Simulation summary

Calculations on ordered Sn0.375Si0.375Ge0.25 (Cm) with r2SCAN meta-GGA yield a formation energy of 0.14 eV/atom.
With HSE06 hybrid DFT, we obtain for ordered Ga0.2Sc0.4Al0.4N (C2) a formation energy of -1.34 eV/atom.
With SG4, we obtain for Al2AsGa3N2P2 (Cm) a formation energy of -0.39 eV/atom.
Calculations on C6Nb2Si3Ta (P3m1) with PET-MAD-S 1.6 (machine-learned potential) yield a formation energy of -0.07 eV/atom.
With r2SCAN meta-GGA, we obtain for B2H6Ra (R3m) a formation energy of -0.43 eV/atom.
With rVV10, we obtain for AsBrCa3Cl2 (P4/mmm) a formation energy of -2.11 eV/atom.
Calculations on Au3Pd2 (Immm) with rev-vdW-DF2 (remark: doubtful: it includes the strain energy of another functional's geometry) yield a formation energy of -0.08 eV/atom.
Calculations on ordered NbNiSi0.25Ge0.75 (I4mm) with r2SCAN meta-GGA yield a formation energy of -0.54 eV/atom.